BiSbSeTe2, sheet, two layers, parallel, Te over Te / HSE06 / calculated band gap E_g 0.90 eV